Calculated properties

| formula | system | functional | remark | ICOHP(H-C), mean for added H bonded to 1 C [eV] | avg. H-C bond order from ICOBI, added H on 1 C |
|---|---|---|---|---|---|
| initially clean, unterminated 4H-SiC(11-20) after adsorbing 18.6 nm⁻² of H | 1.07 nm² cell | r2SCAN+rVV10 | a rebuilt layer, which a real surface needn't reach; from a provisional projection | -8.38 | 0.90 |